Computed values

crystal, case, method, remark, result
aqueous cleavage of the Si-H bond of Si(SiH3)3-H (a cluster model of silicon) by acid hydrolysis with H3O⁺, "1 M etchant, +3 explicit H2O, direct reaction, no adduct formed", LC-ωPBE-D3(BJ)/SMD//B3LYP-D4, "this method missed its lab check; probably too high, as the hydronium must stay beside the bond", activation free energy at 25 °C (largest rise from the reactants or any earlier minimum) 136.7 kJ mol⁻¹; log10 of the Eyring rate constant per bond (s⁻¹) at 25 °C and 1 M etchant -11.2
aqueous hydrolysis of the silicon model compound SiH2(SiH3)-SiH3 at the Si-Si bond, "direct mechanism in pure water, no adduct, 3 extra explicit H2O", LC-ωPBE-D3(BJ)/SMD//B3LYP-D4, this method missed its lab check, activation free energy at 25 °C (largest rise from the reactants or any earlier minimum) 140.4 kJ mol⁻¹; log10 of the reaction rate per bond in 1/s from the Eyring equation for pure water at 25 °C -11.8
Si-O bond breaking by HF2⁻(aq) in SiO2 modeled as a SiF3-OSi(OH)F2 cluster, "3 additional explicit H₂O, etchant at 1 mol L⁻¹, associative reaction path", ωB97M-V/SMD//B3LYP-D4, this method missed its lab check, activation free energy at 25 °C (largest rise from the reactants or any earlier minimum) 13.2 kJ mol⁻¹; log10 of the Eyring rate constant per bond (s⁻¹) at 25 °C and 1 M etchant 10.5
"solution-phase oxidation by HO2⁻ of the In–P linkage in In(OH)2(H2O)–PH2 (a cluster mimicking InP, with water as solvent)", "reactants plus 3 explicit H2O, etchant conc. 1 M, multistep oxidative route", ωB97M-V/SMD//B3LYP-D4, "this method missed its lab check; B3LYP-D4 and ωB97M-V disagree, so the saddle may be misplaced; probably too high, as this functional overestimates saddles with a long O-O bond; the metal has fewer neighbors than in many solids, so may react far more easily than its film; the metal may hold too few waters; ωB97M-V's barriers on metals are below measured ones", activation free energy at 25 °C (largest rise from the reactants or any earlier minimum) 115.3 kJ mol⁻¹; log10 of the Eyring rate constant per bond (s⁻¹) at 25 °C and 1 M etchant -7.4
H3PO4-facilitated water attack on cluster-modeled SiO2 (Si(OH)F2-OSiH3) with Si-O bond rupture in an aqueous medium, "3 additional explicit H₂O, etchant at 1 mol L⁻¹, associative reaction path", ωB97M-V/C-PCM//B3LYP-D4, this method missed its lab check, activation free energy at 25 °C (largest rise from the reactants or any earlier minimum) 68.8 kJ mol⁻¹; log10 of the Eyring rate constant per bond (s⁻¹) at 25 °C and 1 M etchant 0.7
aqueous-phase silicon–nitrogen bond hydrolysis assisted by H3PO4 in silicon nitride modeled as the Si(NH2)2(OH)-NH2 cluster, "3 additional explicit H₂O, etchant at 1 mol L⁻¹, associative reaction path", ωB97M-V/SMD//B3LYP-D4, this method missed its lab check; ωB97M-V's Si-N barriers are far below those from measured etch rates, activation free energy at 25 °C (largest rise from the reactants or any earlier minimum) 32.9 kJ mol⁻¹; log10 of the Eyring rate constant per bond (s⁻¹) at 25 °C and 1 M etchant 7.0
aqueous cleavage of the Si-O bond of SiH3-OSiH3 (a cluster model of hydrogen silsesquioxane) by water (helped by H3PO4), "1 M etchant, +3 explicit H2O, direct reaction, no adduct formed", LC-ωPBE-D3(BJ)/SMD//B3LYP-D4, this method missed its lab check, activation free energy at 25 °C (largest rise from the reactants or any earlier minimum) 71.3 kJ mol⁻¹; log10 of the Eyring rate constant per bond (s⁻¹) at 25 °C and 1 M etchant 0.3
Si–C bond-breaking reaction between H2O and the organosilicate low-k model compound Si(OSiH3)(OH)2-CH3 in the aqueous phase, "in pure water, 3 extra waters treated explicitly, direct reaction without adduct formation, not the most favorable pathway found", LC-ωPBE-D3(BJ)/SMD//B3LYP-D4, this method missed its lab check, activation free energy at 25 °C (largest rise from the reactants or any earlier minimum) 203.5 kJ mol⁻¹